{"compound": "N occupying the oxygen site in a-InGaZnO4 cooled from the melt at 270 K/ps", "system": "on a fourfold-coordinated O site with Zn (1.87, 1.98 Å) and In (2.08, 2.22 Å) neighbors in the defect-free host", "method": "HISS", "remark": "a learned potential made the glass; not checked against measurements, and a related check on crystals missed; one site in one model", "reaction energy for filling the oxygen vacancy with ½N2 (charge state 0 → -1, Fermi level at the CBM, negative if favorable) [eV]": -0.57, "reaction energy for filling the oxygen vacancy with ½N2 (charge state +2 → -1, Fermi level at the CBM, negative if favorable) [eV]": -2.05}